DFT results

[r2SCAN meta-GGA] V₂N (#162), B at a vacancy trap on the V sublattice, B next to 1 N: net Bader charge of boron = -0.27 e, V_Bader(B) = 9.2 Å3